{"formula": "potassium nitride (KN3)", "sg": "No. 166", "xc": "MS2", "remark": "doubtful: it includes the strain energy of another functional's geometry", "E_form [eV atom⁻¹]": -0.05, "experiment": "KN3 (I4/mcm): formation enthalpy -0.33 kcal/mol"}